formula; space group; case; functional; remark; result; measured
rhombohedral Po; -; -; GGA-PBEsol; -; "unit-cell edge length a 4.763 Å; unit cell dimension c 5.445 Å; density 9.734 g/cm³; ⟨dNN⟩ 3.295 Å; shortest interatomic distance 3.295 Å"; a = 5.093, c = 4.927 Å (β (A10)), density 9.5 g/cm³ (β)
tetragonal Ta2Mo3; P4/mmm; (001) slab, thickness t = 8.0 Å; r2SCAN+SOC; -; workfunction 3.8 eV; -
monoclinic ordered In0.25Ga0.75Te0.5Se0.5; Cm; freestanding sheet, number of layers: 1; HSE06+D3; -; theoretical smallest direct gap 1.554 eV; -
monoclinic BaW2O6; C2/m; Mn replacing W, 1-in-8 replacement; r²SCAN; -; "theoretical largest energy gap near the Fermi level 0.938 eV; theoretical ε(lowest unoccupied) − ε(highest occupied) 0.938 eV"; -
Ta5Pt; C2/m; (110) surface, 6.3 Å film; r2SCAN+SOC; -; D(E) averaged from about 0.2 eV below to about 0.2 eV above EF 0.832 states/eV per atom; -
triclinic V2Ti2O7; P-1; -; MACE-MPA-0 (machine-learned potential); -; bulk modulus B0 113 GPa; -
tetragonal ScNbSi; I4/mmm; neutral Sc-on-Nb antisite, supercell of 30 atoms; rev-vdW-DF2; -; D(E) averaged from about 0.4 eV below to about 0.4 eV above EF 0.867 states/eV per atom; -
trigonal ordered CsYS1.5Te0.5; P3m1; neutral missing Y atom (next to 6 S), supercell of 32 atoms; GGA-PBEsol; doubtful: the moment doesn't fit the electron count, so bands are partly filled on this k-mesh; "cell spin magnetic moment 2.555 μB; maximum atom-resolved spin moment 0.294 μB"; -
tetragonal BaFeCoP2; I-4m2; neutral Co-on-Fe antisite, supercell of 25 atoms; vdW-DF; -; D(E) averaged from about 0.4 eV below to about 0.4 eV above EF 0.644 states/eV per atom; -
Nb2Pt; -; slab cut parallel to the (101) plane, approximately 12 Å thick, with Ta on the outermost Nb sites; r²SCAN; -; workfunction 4.5 eV; -
rhombohedral RbTlI2; R-3m; In replacing Tl, 1-in-7 replacement; HSE06; -; "theoretical largest energy gap near the Fermi level 3.448 eV; theoretical ε(lowest unoccupied) − ε(highest occupied) 3.448 eV"; -
Y2C electride; R-3m; (11-20) slab, thickness t = 5.3 Å; GGA-PBEsol; -; D(E) averaged from about 0.2 eV below to about 0.2 eV above EF 1.175 states/eV per atom; -
tetragonal ordered Mg0.5Cd0.5SnF6; I4/mmm; -; GGA-PBEsol; -; formation energy from the elements -2.4 eV atom⁻¹; -
orthorhombic YWN3; Cmcm; -; r²SCAN; -; atomic volume 14 Å³ per atom; -
rhombohedral IrRh2Ni2Al5; R3m; -; OFR2; -; D(E) averaged from about 0.4 eV below to about 0.4 eV above EF 0.416 states/eV per atom; -
Y2Pd2In; -; slab cut parallel to the (100) plane, ca. 8 Å thick; vdW-DF2; -; D(E) averaged from about 0.2 eV below to about 0.2 eV above EF 0.668 states/eV per atom; -